Computed values

crystal & space group & system & method & remark & result \\
\hline
CrAg₂O₂ & No. 164 & (101̄0) facet, 10.1-Å-thick slab & PBEsol+U & - & WF 4.8 eV \\
InAg₃ & No. 194 & substitutional Pb on the In site, on 1 of 6 sublattice sites & HSE06 hybrid DFT & - & D(E) averaged from about 0.4 eV below to about 0.4 eV above E_F 0.279 states/eV per atom \\
AuAsTe₄ & No. 12 & - & DFT (PBEsol) & - & formation energy per atom 0.0 eV atom⁻¹ \\
Cu2ZnAlSe4 & I-42m & Sn substituting for Al, 1 in 4 & SCAN+rVV10 & doubtful: it includes the strain energy of another functional's geometry & ΔE_sub 1.3 eV \\